r²SCAN predicts that PbTaSe2 (space group P-6m2) has an energy of formation of -0.69 eV per atom.
r²SCAN gives Mg2GaPN4 (space group Pmn21) a largest coupling of a longitudinal thickness vibration of 5.5 %, a largest longitudinal piezoelectric strain coefficient of 5.5 pC/N, a largest longitudinal piezoelectric stress coefficient of 1.23 C/m², a largest transverse coefficient e31,f of a clamped film of 1.15 C/m², a largest longitudinal piezoelectric voltage coefficient of 60.0 mV m/N and a largest harvesting figure e31,f²/ε of 15.4 GPa.
r²SCAN predicts that Ca2InTaO6 (space group P21/c) has a volume of 12.5 Å³ per atom.
r2SCAN, from the elastic constants gives chalcopyrite CdSiAs2 a longitudinal sound speed of a polycrystal of 4.77 km/s, a shear sound speed of a polycrystal of 2.63 km/s and a Debye temperature from the elastic constants of 300 K.
r²SCAN gives YNi4Cu8 (space group I4/mmm) a ratio of the second-greatest to the greatest of the three principal plasma energies of 1, a share of sunlight that a flat surface absorbs of 35 %, a transmittance of daylight through a film 200 nm thick of 0.00 %, a plasmonic quality −ε1/ε2 at 555 nm of 0.32, a reflectance at 555 nm of 59 % and a contrast of the reflectance between polarisations at 555 nm of 0 points.
r2SCAN+rVV10 gives V3SCl7 (space group P3m1) an energy of formation of -1.61 eV per atom.
r2SCAN+rVV10 predicts that ordered In1.5Ga0.5O3 (space group R-3) has an energy of formation of -1.95 eV per atom.
r²SCAN gives the (1 3 1) face of Ag3Cd2 (space group Fdd2) a surface energy of 0.90 J/m².
r2SCAN+rVV10 gives ZnBeTe2 (space group P-4m2) an energy of formation of -0.48 eV per atom.
r²SCAN predicts that the (0 0 1) face of double perovskite Ca2AlNbO6 has a surface energy of 1.41 J/m².
r2SCAN, harmonic predicts that double perovskite Ba2InSbO6 has a top of the phonon spectrum by r2SCAN of 750 cm⁻¹, a lowest phonon among the waves that double the cell (negative if imaginary) by r2SCAN of 90 cm⁻¹, a ratio of the lowest phonon gap's upper edge to its lower (1 if there is no gap) by r2SCAN of 1.1 and a frequency of the octahedra's tilt by r2SCAN (negative if imaginary) of 59.4 cm⁻¹.
r²SCAN predicts that the (1 0 5) face of SrCaZn (space group P4/nmm) has a work function of 2.79 eV.
r2SCAN, for the best-conducting or the mean polarisation predicts that ScTi2N2 (space group Immm) (remark: above a zero of ε1 at 1.18 eV that is too damped to count) has an energy of the lowest plasmon for the best-conducting or the mean polarisation of 6.16 eV.
r2SCAN+rVV10 gives the (11-26) face of Na3NdBr6 (space group R-3) (remark: perhaps lowered by a distortion) a surface energy of 0.29 J/m².
r²SCAN predicts that Ti4NbC4 (space group C2/m) has an energy of formation of -0.92 eV per atom.
r²SCAN gives GdPd2Si (space group Pnma) a density of 9.28 g/cm³, an energy above competing phases of -9 meV/atom, a cohesive energy of 5.18 eV/atom and a states at Fermi level of 0.40 per eV per atom.
HSE06 predicts that KGaH4 (space group Pnma) has a calculated band gap of 6.24 eV.
r²SCAN gives CoOs (space group Pmma) a density of 16.86 g/cm³, an energy above competing phases of 190 meV/atom, a cohesive energy of 6.23 eV/atom and a states at Fermi level of 0.76 per eV per atom.
r²SCAN gives Dy6Ni2Ga (space group Immm) an energy of formation of -0.39 eV per atom.
r²SCAN gives Sc5S2 (space group C2/c) a spread of the superconducting gap over the Fermi surface in r2SCAN, with any correction for spin-orbit coupling of 41 %, a London penetration depth without defects in r2SCAN, with any correction for spin-orbit coupling of 143 nm, a coherence length without defects in r2SCAN, with any correction for spin-orbit coupling of 91 nm, a product of λ and the phonons' mean square energy in r2SCAN, with any correction for spin-orbit coupling of 221 meV² and a logarithmic mean energy of the phonons that couple of 15.9 meV.
strained cells' stresses (r2SCAN) gives BeIn2O4 (space group Pnma) a longitudinal modulus, as AMSET was given it of 248 GPa.
r²SCAN predicts that the (1 1 0) face of ordered In0.5Ga0.5N (space group I-42d) has a surface energy of 1.72 J/m².
r²SCAN gives the (1 0 0) face of CrTaO4 (space group I41md) an ionization potential of 6.32 eV.
Boltzmann equation in the hybrid HSE06 predicts that sulvanite-type Cu3TaSe4 (temperature: 300) has a mean lattice thermal conductivity at 300 K by the Boltzmann equation in HSE06 of 5.28 W/(m K), a lattice thermal conductivity in its worst direction at 300 K by the Boltzmann equation in HSE06 of 5.28 W/(m K), a ratio of the best direction's lattice thermal conductivity to the worst's at 300 K by the Boltzmann equation in HSE06 of 1.00, a mean width of the phonons, as a share of their frequency, at 300 K by the Boltzmann equation in HSE06 of 2.13 % and a share of the lattice thermal conductivity that is tunnelling between modes at 300 K by the Boltzmann equation in HSE06 of 1.52 %.